First-principles data

Pd2Si (palladium silicide) [P-62m], (10-10) cleavage, Fe2P-type structure, cleaved across a 1.49 Å interplanar gap, Pd+Si-terminated on one face and Pd-terminated on the other by PBEsol on rescaled r2SCAN geometries (remark: not checked against measurements) => rigid work of separation (both faces together, unrelaxed) 4.07 J/m², peak traction (in rigid separation, estimated at r2SCAN's peak opening) 27.1 GPa